First-principles data

We ran DFT-r2SCAN on a Ru interstitial (Ru_i) in ZrSi2 (Cmcm, #63) and found that its q_Bader(Ru) is -2.01 e, its μ(Ru) is 0 Bohr magnetons, its relaxation volume is 17.1 Å3, its nearest Ru–Si separation is 2.29 Å and its nearest Ru–Zr separation is 2.95 Å.
We ran r2SCAN on r2SCAN+rVV10 geometries on a surface Ru atom (bonded to O and 9 Ru, and to O of the adsorbate; 1.1 Å below the adsorbate-free surface's top heavy atom) beside the adsorbed product of the step MeOH → OMe* + H* (MeOH dissociates at a bond to H) on Ru(0001), with a quarter layer of O in hcp hollows (2×2) (coverage 0.99 per nm²) (remark: the product may have lower forms) and found that its ground-state q_Bader(Ru) is 0.37 e and its Bader charge of Ru with the core hole (hole charge included) is 0.05 e.